compound	case	theory	remark	result
tetragonal (P42/nmc) Hf0.5Zr0.5O2 with Si on 6.25% of the cation sites	stress-free, one quasi-random Hf15Zr15Si2O64 cell	DFT (PBEsol)	the same calculation in r2SCAN+rVV10 missed its lab check; the tetragonal cell is distorted, and is tetragonal only on average	ΔE relative to the polar Pca2_1 phase -18.3 meV per formula unit
C_Se point defect in unsupported puckered 2D SnSe	-	hybrid DFT (HSE06)	such sites, shapes and spins missed their lab check	M_tot (spin only, q = -2) 0.0 μ_B; distance from C to the nearest Sn atom, charge state q = -2 2.18 Å; Bader charge on C (q = -2) -1.65 e
δ-Ni₅Ga₃	at the r2SCAN equilibrium geometry, lattice constants ordered c < a < b	DFT (PBEsol)	-	average Fermi velocity 4.23 ×10⁵ m/s
2×1-reconstructed clean Si(001)	reaction SnH4(g) → SnH3* + H* (dissociative adsorption) at the two atoms of one dimer (bare Si and bare Si), 2.36 nm² supercell	HSE06-D3(BJ)//r²SCAN+rVV10	not checked against measurements	precursor-state adsorption energy before reaction (negative = bound) -0.81 eV; energy change on going from the separated reactants to the product -2.69 eV
Ti in place of one Al atom 4.0 Å below the Al-terminated Al3Ta(110) surface	-	RPBE on rescaled rev-vdW-DF2 geometries	the same calculation in rev-vdW-DF2 missed its lab check on pure metals	Ti-for-Al substitution energy vs. solid titanium and aluminum 0.27 eV
reaction Mo((CH3)3CN)2(N(CH3)2)2(g) → Mo(s) + 2 CH3C(CH2)CH3(g) + 4 HCN(g) + 5 H2(g)	-	ωB97M(2) with measured sublimation enthalpies	the same calculation in ωB97M-V missed its lab check	heat of reaction at 298 K (ΔH) 6.50 eV
antipolar orthorhombic (Pbca) HfO₂ co-doped with 6.25 cat.% La and 3.12 cat.% Mo	σ = 0, single SQS configuration, Hf₂₉La₂MoO₆₄	DFT-LDA	not checked against measurements	shortest lattice parameter of the pseudocubic cell 4.990 Å; intermediate pseudo-cubic cell parameter 5.037 Å; largest pseudocubic lattice parameter 5.198 Å
a-In–Ga–Zn–O with cation ratio In:Ga:Zn = 2:1:1	In atom (neighbours O at 2.05, 2.06, 2.25 and 2.47 Å; H at 1.79 Å; nearest metal In at 3.05 Å; 1.79 Å from the defect) at an O vacancy holding two H (charge 0; as two H on metals; the missing O was bonded to 4 In; nearest metals In at 1.9 Å, In at 2.4 Å, In at 2.6 Å, In at 3.5 Å and In at 3.6 Å)	HSE06 ΔSCF on r²SCAN geometries	not checked against measurements; a learned potential made the glass; includes a lasting rearrangement of the glass	EB(In 3d) − ⟨EB(In 3d, defect-free film)⟩ 0.68 eV
trifluoroacetylacetone (enol) adsorbed on α-cristobalite SiO2(101) with 4.9 single silanols per nm²	coverage 0.61 per nm², intact	ωB97M-V//r²SCAN+rVV10	the same calculation in r2SCAN+rVV10 missed its lab check	E_ads (negative for stable adsorption) -0.91 eV
•Si≡O3 defect near the interface of SiO₂ on Si-strained Si₀.₇₅Ge₀.₂₅(001)	3.6 Å into the amorphous SiO2 from interface 2, total charge 0, reaction: Si• + HCl → Si-Cl + H	LC-ωPBE	one path at one site in one model; the released atom ends up bonded, not free; an end point may not be fully relaxed; not checked against measurements	Ea (forward) 0.41 eV; reverse reaction barrier 1.80 eV; energy of reaction (final minus initial state) -1.39 eV
one H sitting in an O vacancy of amorphous In-Zn oxide having In:Zn = 1:5	-	hybrid DFT (HSE06)	a learned potential made the glass; not checked against measurements	lowest single-hop barrier, standard deviation over sites (q = +1, H moves among the metals) 0.62 eV
free-standing (0001) film of 4 cation layers cut from hexagonal (P-3m1) La2O3	orientation given in the axes of a 3.9 × 3.9 × 6.1 Å cell, both faces clean	LDA on r²SCAN+rVV10 geometries	not checked against measurements	surface energy σ (mean of both faces) 1.0 J m-2; energy relative to the bulk hexagonal (P-3m1) phase 402.9 meV per cation; absolute vacuum-level difference between the two surfaces 0.00 eV